Computed values

We ran DFT (r2SCAN) on IrZr8 in I4/mmm and found that its modulus of rigidity (G) is 18.9 GPa, its E-modulus is 53.5 GPa, its Poisson's ratio is 0.41, its mass density is 7.87 g cm⁻³, its bulk modulus is 103 GPa and its A^U is 15.
We ran DFT (r2SCAN) on Ir3Rh3Cr2 in P-6m2 and found that its modulus of rigidity (G) is 139 GPa, its E-modulus is 354 GPa, its Poisson's ratio is 0.28, its mass density is 15.1 g cm⁻³, its bulk modulus is 267 GPa and its A^U is 0.36.
We ran DFT (r2SCAN) on PtRhLa2P2 in P-6m2 and found that its modulus of rigidity (G) is 44.0 GPa, its E-modulus is 118 GPa, its Poisson's ratio is 0.34, its mass density is 8.43 g cm⁻³, its bulk modulus is 119 GPa and its A^U is 0.29.
When C18H18Cl2F4N2Pd in P-1 is calculated with r²SCAN+rVV10, the modulus of rigidity (G) is 4.0 GPa, the E-modulus is 10.9 GPa, the Poisson's ratio is 0.36, the mass density is 1.85 g cm⁻³, the bulk modulus is 12.3 GPa and the A^U is 9.9.